compound; space group; functional; remark; density [g/cm³]
BaSr3Ca2Mo2O12; R3m, rhombohedral; r2SCAN; -; 5.03
Ba2Al2O5; Imma, orthorhombic; r2SCAN; -; 5.54
YCo4Si2; P42/mnm; r2SCAN; -; 6.77
AgTe2Se3; I4/mmm; r²SCAN+rVV10; elastically unstable; 6.53
Ag3CuO2; R-3m, rhombohedral; r2SCAN; -; 7.00
Ba2Pt4ZnSb3; P-4m2, tetragonal; r2SCAN; -; 10.5
BaSr3Zn3; R-3m, rhombohedral; r2SCAN; -; 3.50
AgPd2F5; C2/m, monoclinic; r2SCAN; elastically unstable; 6.03
La2MgNiO6; C2/m, monoclinic; r²SCAN+U; -; 6.65
LaYCu2As4; P4mm, tetragonal; r2SCAN; -; 6.87
H9Si3N; P-1, triclinic; r²SCAN+rVV10; -; 1.20
La4NiTe3; Cmmm, orthorhombic; r²SCAN+rVV10; -; 6.46